{"compound": "gas-phase SiHCl3 activation by RhCl(CO)2 through oxidative addition to yield RhH(SiCl3)Cl(CO)2", "method": "ωB97X-D3(BJ)", "Hirshfeld charge on the Rh in the product [e]": 0.19}
{"compound": "SiO2 on strained Si0.5Ge0.5(001), lattice-matched in-plane to Si", "system": "Si dangling bond (backed by two Si and one Ge, a centre of the Pb family) near the interface, 0.9 Å into the Si0.5Ge0.5 from interface 1, total charge 0, reaction: Si• + NH3 → Si-NH2 + H", "method": "HSE06", "remark": "one path at one site in one model; the bonds that change differ from those named; the released atom ends up bonded, not free; may include a change elsewhere in the stack; not checked against measurements", "energy of the transition state relative to the neutral dangling bond alone and NH3 in the gas [eV]": 0.82}
{"compound": "rock salt-type GaN:Zn,W (6.25% Zn, 2.08% W, relative to all cations)", "system": "cell and ions relaxed to zero stress, single Ga44Zn3WN48 SQS cell", "method": "r2SCAN+rVV10", "remark": "not checked against measurements", "lattice constant a [Å]": 4.224}
{"compound": "Si–O scission by H3PO4(aq) + H3O⁺(aq) in the Si(OH)3-OGe(OH)3 cluster representing the oxide of SiGe", "system": "3 extra explicit H2O, [preassociated etchant] = 1 M, associative mechanism", "method": "r2SCAN-D4/SMD//B3LYP-D4", "remark": "this method missed its lab check", "Gibbs energy of the reactant complex relative to the separated reactants (25 °C) [kJ/mol]": 12.6, "Gibbs energy of the first intermediate relative to the separated reactants (adduct, 25 °C) [kJ/mol]": 41.1, "Gibbs energy of the second transition state relative to the separated reactants (H transfer, 25 °C) [kJ/mol]": 51.2, "Gibbs energy of the second intermediate relative to the separated reactants (adduct, 25 °C) [kJ/mol]": 54.5, "Gibbs energy of the product complex relative to the separated reactants (25 °C) [kJ/mol]": 16.6}
{"compound": "AlN(10-10) with 1 ML OH atop surface Al and 1 ML H atop surface N (one per site)", "system": "band of the torsion of CH3 bonded to N (mixed with the skeletal bend at Hf bonded to three N and two O; 3 modes per cell) at the reacting site after the step O-H* + Hf(NMe2)4 → O-Hf(NMe2)3* + HNMe2, cell area 0.9 nm²", "method": "r2SCAN+rVV10", "remark": "noisy force constants; the product may have lower forms; less sure, as it couples to atoms that were held", "harmonic wavenumber of the band's lowest mode [cm-1]": 307, "harmonic wavenumber of the band's highest mode [cm-1]": 336, "harmonic wavenumber (as seen by a field normal to the surface) [cm-1]": 315, "harmonic wavenumber (as seen by a field parallel to the surface) [cm-1]": 334}
{"compound": "Zn substituted on the Cu site at the (211) twin boundary in CuAl2 (θ phase)", "system": "boundary loaded with 1.36 solute atoms per nm²", "method": "r2SCAN", "remark": "not checked against measurements; may include another fault beside the boundary", "segregation energy from the same sort of site in bulk CuAl2 (negative if bound) (most stable site) [eV]": -0.19}
{"compound": "amorphous In-Ga mixed oxide with a molar In-to-Ga ratio of 1:2", "system": "In atom (bonded to 6 O; to 5 O without the defect; 3.38 Å from the defect) at an O vacancy with one H 3.6 Å away (charge -1; as H on metal; the missing O was bonded to 1 In and 2 Ga; the metals nearest to the vacant site are In at 1.5 Å, Ga at 1.7 Å, In at 2.5 Å, Ga at 3.0 Å and Ga at 3.3 Å)", "method": "r2SCAN", "remark": "such values missed their lab check, which had only other elements; a learned potential made the glass; metals trap two of the electrons, and in HSE06 such forms are almost never as stable as charge +1", "quadrupole coupling C_Q of ¹¹⁵In [MHz]": 153, "field-gradient asymmetry η": 0.45}
{"compound": "As dangling bond (backed by one Al, one Ga and one In) near the interface of Al₂O₃ on As-terminated In₀.₅Ga₀.₅As(001)", "system": "1.0 Å into the In0.5Ga0.5As from interface 2, the lower As-terminated (001) face of In0.5Ga0.5As against Al2O3, total charge 0, reaction: As-H + HCl → As-Cl + H2", "method": "HISS", "remark": "one path at one site in one model; an end point may not be fully relaxed; the path dips below its end; not checked against measurements", "energy of the final state relative to the neutral passivated site alone and HCl in the gas [eV]": 0.90}
{"compound": "α-quartz silica", "space_group": "P3221", "system": "S-on-O substitution paired with a Ge-on-Si substitution, charge +1, spin 1/2, about C1 symmetry, nucleus: O with 2 Si at 1.62 Å, 3.31 Å from the atom with the most spin", "method": "HSE06", "principal ¹⁷O hyperfine value (smallest in size) [MHz]": -3.01, "principal ¹⁷O hyperfine value (middle in size) [MHz]": -3.05, "principal ¹⁷O hyperfine value (largest in size) [MHz]": -9.09, "core-polarization part of the isotropic ¹⁷O hyperfine coupling [MHz]": 1.41}
{"compound": "nickel monoaluminide (NiAl)", "space_group": "Pm-3m", "system": "defect pair of ruthenium and off-center oxygen, each replacing one nickel atom,, CsCl prototype, 108 sites in the supercell, d = 4.15 Å, site distance 4.05 Å, common host neighbours: 1, 4 Al + 1 Ni around O", "method": "PBEsol on rescaled r2SCAN geometries", "remark": "not checked against measurements; may include binding to the vacancy beside O", "binding energy (positive if they attract) [eV]": 0.114}
{"compound": "ZrO2", "space_group": "Pca21", "system": "K on Zr's site", "method": "HSE06", "highest stable charge [e]": 3, "lowest stable charge [e]": -3}
{"compound": "non-crystalline In–Ga–Zn oxide with [In]:[Ga]:[Zn] = 3:1:1", "system": "In atom (bonded to 5 O; 3.85 Å from the defect) at an O vacancy with one H 2.7 Å away (charge -1; as H on metal; the missing O was bonded to 2 In and 1 Ga; the metals nearest to the vacant site are In at 1.5 Å, Ga at 1.7 Å, In at 2.9 Å, Zn at 3.2 Å and In at 3.3 Å)", "method": "HSE06 on r2SCAN geometries", "remark": "such values missed their lab check, which had only other elements; a learned potential made the glass; metals trap two of the electrons, and in HSE06 such forms are almost never as stable as charge +1; includes a lasting rearrangement of the glass", "quadrupole coupling C_Q of ¹¹⁵In [MHz]": 333}
{"compound": "gallium nitride (GaN)", "system": "Ag-on-Ga substitution, charge 0, spin 1, about Cs symmetry, nucleus: Ga with 4 N at 1.94 to 1.95 Å, 1.94 Å from the atom with the most spin, mean of 2 alike, the higher in axial coupling's size of 2 such", "method": "HSE06", "remark": "the isotropic part lacks core polarization", "principal ⁶⁹Ga hyperfine value (smallest in size) [MHz]": -28.1, "principal ⁶⁹Ga hyperfine value (middle in size) [MHz]": -30.5, "principal ⁶⁹Ga hyperfine value (largest in size) [MHz]": -31.3}
{"compound": "shorted capacitor of tetragonal (P4mm) BaTiO3 (001) on SrO-ended SrRuO3(001) and under Al(001)", "system": "17 cation planes thick, ending in TiO2, cubic perovskite SrRuO3 and fcc Al strained to fit the film, abrupt single-domain model, polarized away from the top interface, reached by spontaneous reversal from the opposite polarity, at the interface that the polarization points toward", "method": "r2SCAN+rVV10", "remark": "not checked against measurements; an electrode reconstructed", "areal density of contacts from the film's Ti to the electrode's Sr [per nm²]": 25.4, "shortest length of contacts from the film's Ti to the electrode's Sr [Å]": 3.41, "mean length of contacts from the film's Ti to the electrode's Sr [Å]": 3.41, "areal density of contacts from the film's Ba to the electrode's Sr [per nm²]": 6.4, "shortest length of contacts from the film's Ba to the electrode's Sr [Å]": 4.01, "mean length of contacts from the film's Ba to the electrode's Sr [Å]": 4.01}
{"compound": "cristobalite-like GeSe2", "space_group": "I-42d", "system": "Co on Ge's site", "method": "HSE06", "distance from the Co atom to its nearest neighbour, Se (charge 0) [Å]": 2.33, "displacement of the Co atom from the lattice site (charge 0) [Å]": 0.20, "distance from the Co atom to its nearest neighbour, Se (charge -1) [Å]": 2.34, "displacement of the Co atom from the lattice site (charge -1) [Å]": 0.01, "distance from the Co atom to its nearest neighbour, Se (charge -2) [Å]": 2.41, "displacement of the Co atom from the lattice site (charge -2) [Å]": 0.00}
{"compound": "non-crystalline In–Ga–Zn oxide with [In]:[Ga]:[Zn] = 2:1:2", "system": "Zn atom (neighbours O at 2.03, 2.04, 2.21 and 2.40 Å; H at 1.58 Å; nearest metal Zn at 2.68 Å; 1.58 Å from the defect) at two interstitial H from a split H2 (charge 0; as one H on metal and a hydroxyl; the metals nearest to either H are Zn at 1.6 Å, In at 2.7 Å, In at 2.8 Å, Zn at 2.8 Å and In at 3.1 Å)", "method": "LAK ΔSCF on r2SCAN geometries", "remark": "not checked against measurements; a learned potential made the glass", "core-level Zn 2p binding-energy shift (relative to its element's mean in the defect-free film) [eV]": 0.20}